Computed values

Compound & Symmetry & Case & Functional & Remark & Harmonic fluorine–carbon stretch constant for the 2 closest carbon atoms [eV/Å²] & Radial force constant per pair for the 3rd to 4th shortest F–C distances [eV/Å²] \\
\hline
carbon (C) & Fd$\bar{3}$m, #227 & interstitial F atom, charge state +1 & DFT-PBEsol & from a small supercell, whose images affect the defect strongly; rough, as an atom is too loosely held to be harmonic & 28.5 & 16.1 \\